Calculated properties

[rev-vdW-DF2] Al(CH3CH(CH2)CH3)3 adsorbed on Al/Ni-terminated NiAl(110) precovered with 7.3 CO per nm², 1.64 nm² surface supercell (remark: it may split as it lands): longest Al-C bond length within the adsorbate = 2.00 Å, longest C-C bond length within the adsorbate = 1.54 Å